Simulation summary

| Compound | Symmetry | Case | Method | Remark | Result |
|---|---|---|---|---|---|
| Mn4Co3NiAl4Si4 | P-43m, #215 | - | DFT-PBEsol | doubtful: it includes the strain energy of another functional's geometry | E_f -0.50 eV per atom |
| ScAgP2S6 | P-31c | sheet, 1 layer | DFT (r2SCAN) | - | conduction band minimum below the vacuum level 4.08 eV |
| Sn2SiGeO8 | P1, #1 | - | SevenNet-0 (machine-learned potential) | - | G_VRH 12.16 GPa; polycrystalline Young's modulus (Hill) 29.65 GPa; maximum phonon frequency at Γ (simulation cell) 981.0 cm⁻¹; mixing enthalpy with respect to C2 SnSiO4 and C2 SnGeO4 3.301 meV atom⁻¹ |
| germanium monophosphide (GeP) | - | sheet | DFT (LDA) | - | valence band maximum below the vacuum level 5.85 eV |
| NbSeSBr2 | C2/m, #12 | substitutional P impurity at the S site (P_S), site fraction 1/6 | HSE06@PBE | - | computed highest occupied to lowest unoccupied eigenvalue gap 0.983 eV; net spin magnetisation per cell 1 Bohr magnetons; largest atomic spin magnetic moment 0.302 Bohr magnetons |
| HfZr2N3(1 0 0) slab | P21/m, #11 | 11.2 Å thick film | DFT-PBE | - | avg. NN distance rNN 2.186 Å; z_max − z_min of the slab's atomic positions 9.912 Å; shortest interatomic distance d_min 2.037 Å |
| WMoSi4 | P4/mmm | (101) surface, 8.9 Å film | DFT-PBEsol | - | N(E) within ~0.2 eV of EF 0.469 states/eV per atom |
| In2TeSe(1 1 0) slab | P4/mmm, #123 | 15.3 Å thick film | PW91 | - | N(E) within ~0.2 eV of EF 0.522 states/eV per atom |